Computed values

[transition-state theory on ωB97M-V//r2SCAN+rVV10] amorphous HfO2 with 6.7 OH per nm², reaction O-H* + Hf(MeCp)2Me(OMe) → O-Hf(MeCp)2(OMe)* + CH4 (Hf(MeCp)2Me(OMe) = methoxo(methyl)bis(methylcyclopentadienyl)hafnium) at a full inhibitor layer of ethanol (bound by EtOH + OH* → C2H5O* + H2O; 5.9 per nm²), less one molecule per cell,, 1.19 nm² cell, gas at 10 Pa (remark: not checked against measurements; a spectator ligand has slipped on or left its metal; one patch of a glass that a learned potential made; with estimated vibrations): Arrhenius activation energy for reaction from the adsorbed state (250 °C) = 2.54 eV, log10 of the first-order rate constant for reaction of the adsorbed species, in s⁻¹, at 250 °C = -14.4, decadic logarithm of the reverse reaction rate constant, k in s⁻¹, at 250 °C = -5.5, lg of the reactive collision probability at the surface at 250 °C = -23.5
[transition-state theory on HSE06-D3(BJ)//r2SCAN+rVV10] dried amorphous SiO2, with strained, exposed Si and 1.4 free OH per nm², reaction Ru(EtCp)2 → RuC14H17* + H* (Ru(EtCp)2 = bis(ethylcyclopentadienyl)ruthenium) at a full inhibitor layer of aniline (bound by aniline → C6H6N* + H*; 1.4 per nm²), less one molecule per cell,, 1.45 nm² cell, gas at 10 Pa (remark: not checked against measurements; an unconfirmed saddle; crowded by its periodic images; one patch of a glass that a learned potential made; the slab has a lower form; with estimated vibrations): Arrhenius activation energy for reaction from the adsorbed state (250 °C) = 0.85 eV, log10 of the first-order rate constant for reaction of the adsorbed species, in s⁻¹, at 250 °C = 2.9
[transition-state theory on optB88-vdW//r2SCAN+rVV10] bare TiN(100) slab, reaction C2H5S* + H2 → EtSH + H* at a full inhibitor layer of ethanethiol (bound by EtSH → C2H5S* + ½ H2; 5.0 per nm²), supercell area 1.78 nm², p_gas = 10 Pa (remark: r2SCAN+rVV10 missed its lab check on layers' densities and losses; from a constrained structure, not a true saddle; with estimated vibrations): Arrhenius activation energy for reaction from the adsorbed state (250 °C) = 0.88 eV, log10 of the first-order rate constant for reaction of the adsorbed species, in s⁻¹, at 250 °C = 5.5, lg of the reactive collision probability at the surface at 250 °C = -14.1
[transition-state theory on optB88-vdW//r2SCAN+rVV10] bare W(110), reaction C3H7O* + H2O → iPrOH + OH* at a full inhibitor layer of isopropanol (bound by iPrOH → C3H7O* + ½ H2; 4.0 per nm²), 1.48 nm² cell, gas at 10 Pa (remark: r2SCAN+rVV10 missed its lab check on layers' densities and losses; includes a rearrangement of the surface; the top comes before the co-reactant splits): Arrhenius activation energy for reaction from the adsorbed state (250 °C) = 0.19 eV, log10 of the first-order rate constant for reaction of the adsorbed species, in s⁻¹, at 250 °C = 10.2
[transition-state theory on rev-vdW-DF2//r2SCAN+rVV10] bare ruthenium(0001), reaction Ru(EtCp)2 → C14H17Ru* + H* (by C-H scission; Ru(EtCp)2 = bis(ethylcyclopentadienyl)ruthenium) at a full inhibitor layer of p-toluidine (bound by toluidine → C7H8N* + ½ H2; 1.9 per nm²), less one molecule per cell,, supercell area 1.57 nm², p_gas = 10 Pa (remark: not checked against measurements; a higher saddle may lie on the way; with estimated vibrations): Arrhenius activation energy for reaction from the adsorbed state (250 °C) = 1.09 eV, log10 of the first-order rate constant for reaction of the adsorbed species, in s⁻¹, at 250 °C = 2.6, decadic logarithm of the reverse reaction rate constant, k in s⁻¹, at 250 °C = 5.2, lg of the reactive collision probability at the surface at 250 °C = 0.0
[transition-state theory on rev-vdW-DF2//r2SCAN+rVV10] β-Si3N4(0001) with 6.0 OH and 6.0 NH per nm², carrying the product of O-H* + Ru(dmpd)2 → O-Ru(dmpd)* + Hdmpd, reaction Ru(dmpd)* + H2 → RuH* + Hdmpd, supercell area 1.50 nm², p_gas = 10 Pa (remark: not checked against measurements; a spin crossing wasn't calculated; the precursor's own reaction is doubtful; the saddle may be that of another motion; the slab has a lower form): Arrhenius activation energy for reaction from the adsorbed state (250 °C) = 0.40 eV, log10 of the first-order rate constant for reaction of the adsorbed species, in s⁻¹, at 250 °C = 10.0, decadic logarithm of the reverse reaction rate constant, k in s⁻¹, at 250 °C = 11.5, log10 of the gross forward rate per site in s⁻¹ at 250 °C, not corrected for the reverse reaction = 0.6
[transition-state theory on r2SCAN+rVV10] bare platinum(111), reaction Hf(NMe2)4 → C8H23HfN4* + H* (by C-H scission; Hf(NMe2)4 = tetrakis(dimethylamido)hafnium) at a full inhibitor layer of pyridine (bound by pyridine → C5H4N* + ½ H2; 4.2 per nm²), less one molecule per cell,, supercell area 1.67 nm², p_gas = 10 Pa (remark: not checked against measurements; with estimated vibrations): Arrhenius activation energy for reaction from the adsorbed state (250 °C) = 0.81 eV, lg(A/s⁻¹) for the forward reaction of the adsorbed reactant, T = 250 °C = 9.2, log10 of the first-order rate constant for reaction of the adsorbed species, in s⁻¹, at 250 °C = 1.5, decadic logarithm of the reverse reaction rate constant, k in s⁻¹, at 250 °C = 4.6, lg of the reactive collision probability at the surface at 250 °C = -9.3
[transition-state theory on optB88-vdW//r2SCAN+rVV10] bare copper(111), reaction [C4H9S]* + TiI4 → I* + [C4H9S]TiI3 at a full inhibitor layer of butanethiol (bound by BuSH → C4H9S* + ½ H2; 6.1 per nm²), less one molecule per cell,, supercell area 1.48 nm², p_gas = 10 Pa (remark: not checked against measurements; from a constrained structure, not a true saddle; the top may be a constrained point on the way into the layer; with estimated vibrations): Arrhenius activation energy for reaction from the adsorbed state (400 °C) = 2.01 eV, log10 of the first-order rate constant for reaction of the adsorbed species, in s⁻¹, at 400 °C = -1.9, decadic logarithm of the reverse reaction rate constant, k in s⁻¹, at 400 °C = -1.7, lg of the reactive collision probability at the surface at 400 °C = -12.5